{"compound": "β′-AgZn", "method": "PBE", "lattice parameter along the a axis [Å]": 3.184, "ρ_calc [g/cm³]": 8.914, "mean nearest-neighbour distance [Å]": 2.757, "minimum nearest-neighbour distance for Ag [Å]": 2.757, "measured": "a = 3.16 Å (β', B2, medium-temperature phase)"}